Simulation summary

PET-OMat-S (machine-learned potential) gives Al$_{3}$Ga$_{3}$N$_{5}$As (space group Cm) (-1% biaxial strain in the (010) plane) a mean atomic volume of 12.6 Å^3/atom.

PET-OMat-S (machine-learned potential) predicts that NbTaP$_{2}$ (space group Imm2) has a Voigt–Reuss–Hill shear modulus of 111.8 GPa and an aggregate Young's modulus Y (VRH) of 282.1 GPa.

PET-OMAD-S (machine-learned potential) predicts that HfSiC$_{2}$ (space group R3m) (remark: without LO-TO splitting) has a highest phonon wavenumber at q = 0 (without LO–TO splitting) of 771 cm⁻¹.

r2SCAN predicts that Y$_{2}$La$_{2}$Si$_{3}$ (space group P-6m2) has a mean atomic volume of 31.7 Å^3/atom.

PBEsol predicts that ScYBN$_{3}$ (space group I4mm) has a density of states within about 0.2 eV of the Fermi energy of 0.045 states/eV per atom.

PET-MAD-S 1.6 (machine-learned potential) gives SnBaCs$_{2}$I$_{6}$ (space group P4/m) (+1% biaxial strain in the (001) plane, other dimensions held) an E(ε) − E(0) of 0.959 meV/atom and an average in-plane stress (tensile positive) of 0.290 GPa.

r2SCAN gives ZrWMo2N4 (space group P2/m) (+3% uniaxial strain along [010]) a mean atomic volume of 10.7 Å^3/atom.

PET-OMat-S (machine-learned potential) predicts that Hf3ScN4 (space group Pm-3m) has a mean atomic volume of 11.6 Å^3/atom.